First-principles data

Q: What does ωB97M-V//ωB97X-D3(BJ) give for gaseous Ru(CO)2(NH3) (name: amminedicarbonylruthenium)?
A: The ΔE for cation relaxation from the neutral equilibrium structure is -0.25 eV and the ΔE_relax (anion, neutral geometry → anion geometry) is -0.09 eV.

Q: What does PW6B95-D3(BJ)//ωB97X-D3(BJ) give for the gas-phase reaction C6H5NH2 + SiCl(OSiH3)3 → HCl + Si(OSiH3)3(NHC6H5) (second reactant: a molecular model of a chloride; surface modeled: silica) (remark: not checked against measurements)?
A: The singlet TS enthalpy at 298 K with respect to the isolated reactants (step 1 of 2) is 35.2 kJ/mol.

Q: What does ωB97M-V//ωB97X-D3(BJ) give for the gas-phase dissociative ionization e⁻ + Zn(SMe)2 → Zn(SMe) + SMe⁺ + 2 e⁻ (remark: not checked against measurements)?
A: The 0 K thermochemical limit for the reaction is 12.48 eV.

Q: What does ωB97M-V//PBE0-D3(BJ) give for the gas-phase reaction SeH(SiMe3) → SeH + SiMe3?
A: The BDE_298 is 345.9 kJ/mol, the reaction Gibbs free energy at 298 K and 1 bar is 303 kJ/mol, the reaction Gibbs free energy at 500 K and 1 bar is 274 kJ/mol and the reaction Gibbs free energy at 700 K and 1 bar is 245 kJ/mol.